Computed values

Hg₂ZnSeTe₂ (010) in Cm, 8.8-Å-thick slab by HSE → computed band gap 1.68 eV
IrAl₅ intermetallic in I4/mcm, neutral native Ir interstitial (Irᵢ), 48-atom cell, Al-rich growth conditions by PET-OMAD-S (machine-learned potential) → E_f 1.45 eV
La6In2N, (111) film, about 12 Å thick (on the ordered crystal's own axes) by vdW-DF → work function Φ 2.22 eV
SrPtAuSn₂ intermetallic in P4/nmm by TASK (remark: doubtful) → near-Fermi-level density of states (DOS, window half-width ≈ 0.2 eV) 0.329 states/eV per atom
Ge₂Si in P1, C substitutional on Ge (C(Ge)) (site 2 of 8), 1 of 16 replaced by HSE → ΔE_sub 2.11 eV
Fe₈Ir intermetallic in I4/mmm by PBEsol+DMFT → largest long-lived d-shell local moment in the paramagnetic state 2.139 μ_B, largest equal-time local magnetic moment of any d shell 2.532 μ_B
L12-ordered Au₃Cu, Mn substitutional on Cu (Mn(Cu)), dopant: Mn, 12.5% by PBEsol+DMFT → largest long-lived d-shell local moment in the paramagnetic state 3.911 μ_B, largest equal-time local magnetic moment of any d shell 3.983 μ_B
Cu₄Al₄S₄TeSe₃ in Pm by DFT-LDA (remark: doubtful: it includes the strain energy of another functional's geometry) → ΔHf -0.64 eV/atom
Ir5Co in P-62m by MACE-MPA-0 (machine-learned potential) (remark: not the ground state) → softest optical mode frequency at q = 0 (negative if unstable) 107.2 cm⁻¹
Nb₃V₂Tl intermetallic in Cmmm by r²SCAN → near-Fermi-level density of states (DOS, window half-width ≈ 0.4 eV) 0.899 states/eV per atom, alloy formation enthalpy from the Cmmm parent compounds V₅Tl and Nb₅Tl 68.83 meV atom⁻¹
ruthenium(III) iodide, nanosheet by DFT-LDA → maximum spin magnetic moment on a single atom 0.001 μ_B
potassium hexafluoroarsenate (001) in C2/m, 4.2-Å-thick slab by r²SCAN → CBM depth below vacuum 2.93 eV
AgCu₄ intermetallic in I4/mmm, (110) facet, 7.5-Å-thick slab by r²SCAN (remark: doubtful) → near-Fermi-level density of states (DOS, window half-width ≈ 0.2 eV) 0.330 states/eV per atom
InAl₄P₂As₃ in I4̄m2, neutral Al on the As site (Al(As)) (next to 4 Al), supercell of 30 atoms by r²SCAN → cell spin magnetic moment 2 μ_B, maximum spin magnetic moment on a single atom 0.369 μ_B
Ta8Au in I4/mmm, (110) surface, 20.4 Å film by rMS-RPBEl → near-Fermi-level density of states (DOS, window half-width ≈ 0.2 eV) 0.912 states/eV per atom
MgIn9Ga2 in P4/mmm, Zn substituting for Ga, 1 in 4 by r2SCAN+D3(BJ) → ΔE_sub 0.20 eV